DFT results

## GaCuTeS(011) (I2$_1$2$_1$2$_1$), top layer S, then Ga, from the bulk band edges
DFT-HSE06 results
electron affinity χ: 4.35 eV

## monoclinic hafnium oxide (P2$_1$/c), vacancy-vacancy pair (V$_{\mathrm{O}}$–V$_{\mathrm{O}}$)
DFT-r2SCAN results
trap level E$_t$ − E$_v$ (+3/+4): 2.39 eV
trap level E$_t$ − E$_v$ (+2/+3): 2.75 eV
trap level E$_t$ − E$_v$ (+1/+2): 2.84 eV
trap level E$_t$ − E$_v$ (0/+1): 3.40 eV
trap level E$_t$ − E$_v$ (-1/0): 4.07 eV
trap level E$_t$ − E$_v$ (-2/-1): 4.49 eV